- gaseous Sn(GeH3)Cl3⁻, doublet, anion of: trichloro(germyl)tin: ωB97X-D3(BJ) max. bond angle Cl-Sn-Ge 99 degrees